gaseous Li2(hmds)2(C4H10O)2 in the saturated vapor over solid Li2(hmds)2(C4H10O)2 (C4H10O has SMILES CCOCC), 2 formula units per primitive cell of the P4̄n2 molecular crystal by rev-vdW-DF2 (remark: this method missed its lab check on differences between like compounds; melting and decomposition are ignored; this method overstates metal-organics' vapor pressures, on average over tenfold; a very soft mode may overstate the entropy and pressure; this functional's sublimation energies depend on the pseudopotentials) -> mole fraction (at the temperature where the vapor pressure is 1 Torr) 0.12